Calculated properties

At the MACE-MPA-0+D3(BJ) (machine-learned potential) level, ordered Cs0.5Rb0.5O4Br0.5Cl0.5 (R3m) shows a bulk modulus of 15 GPa.
According to PET-OMat-S (machine-learned potential), Nb3CoBi (P21/m) has a bulk modulus of 125 GPa.
According to PET-OMat-S (machine-learned potential), Rh2VTa3 (Fmm2) has a bulk modulus of 207 GPa.
According to SevenNet-l3i5+D3(BJ) (machine-learned potential), Xe (P63/mmc) has a bulk modulus of 7 GPa. When it is measured, the bulk modulus is 4.3 GPa (hcp).
At the HSE03 level, Ga6CoLa (P4/mmm) shows a bulk modulus of 89 GPa.
According to PBEsol, Cu3NbSe4 (I-42m) has a bulk modulus of 76 GPa.
At the PET-OMat-S (machine-learned potential) level, RhFeCaP2 (C2) shows a bulk modulus of 86 GPa.
According to MACE-MPA-0+D3(BJ) (machine-learned potential), Li3SbO4 (C2/m) has a bulk modulus of 107 GPa.
According to r2SCAN+rVV10, SnBr2 (P-3m1) (lattice fixed to that of GeBr2) has a bulk modulus of 38 GPa.
According to PET-MAD-S 1.6 (machine-learned potential), Ti4Mo3 (Cm) has a bulk modulus of 145 GPa.
At the vdW-DF3-opt2 level, Bi3O4I (P4/mmm) shows a bulk modulus of 66 GPa.
At the PBEsol level, Al2TaC2 (C2/c) shows a bulk modulus of 179 GPa.
According to PBEsol, BeSiAs2 (Amm2) has a bulk modulus of 79 GPa.
At the rVV10 level, CuAgTeO4 (I-4) shows a bulk modulus of 46 GPa.
At the SevenNet-l3i5 (machine-learned potential) level, Cu2ZnGeTe4 (Aem2) shows a bulk modulus of 45 GPa.
At the MACE-MPA-0 (machine-learned potential) level, GaNi2W (P4/mmm) shows a bulk modulus of 219 GPa.